1. ordered Hf0.5Ti0.5Ag(110) surface (No. 99), 9.4 Å thick layer: rev-vdW-DF2 density of states within about 0.2 eV of the Fermi level 0.838 states/eV per atom
2. Mn2FeAs (F-43m), (110) surface, 6.0 Å film: GGA-PBEsol (remark: doubtful) density of states within about 0.2 eV of the Fermi level 0.945 states/eV per atom, spin polarisation near the Fermi level 7.66 %, largest spin moment on one atom 2.733 μB
3. IrIn(010) surface (No. 12), 6.7 Å thick layer: LDA density of states within about 0.2 eV of the Fermi level 0.779 states/eV per atom
4. Pt4Ag (R-3m), (10-11) surface, 7.2 Å film: r²SCAN density of states within about 0.2 eV of the Fermi level 1.241 states/eV per atom
5. Ba3LaO4 (No. 139): r2SCAN+D4 density of states within about 0.2 eV of the Fermi level 0.232 states/eV per atom
6. BaRhPdSb2, (100) film, about 9 Å thick (on the ordered crystal's own axes), with Ni for the outermost Rh: HSE (remark: doubtful) density of states within about 0.2 eV of the Fermi level 0.404 states/eV per atom
7. MgCo2B2(100) surface (No. 139), 6.9 Å thick layer: SCAN+rVV10 density of states within about 0.2 eV of the Fermi level 0.295 states/eV per atom
8. Hf2ZrC2N (P3m1): rVV10 density of states within about 0.2 eV of the Fermi level 0.168 states/eV per atom
9. HfTaSnSe6 (No. 8), sheet, thickness of 2 layers: rVV10 density of states within about 0.2 eV of the Fermi level 0.291 states/eV per atom
10. SrFeCoSi2 (I-4m2), (100) surface, 9.9 Å film: GGA-PBEsol density of states within about 0.2 eV of the Fermi level 0.640 states/eV per atom, spin polarisation near the Fermi level -11.42 %, largest spin moment on one atom 1.835 μB
11. Y4Ag2ZnAl (No. 166): r2SCAN+SOC density of states within about 0.2 eV of the Fermi level 0.682 states/eV per atom
12. Co2Sb3(10-11) surface (No. 167), 5.2 Å thick layer: v2-sregTM density of states within about 0.2 eV of the Fermi level 1.066 states/eV per atom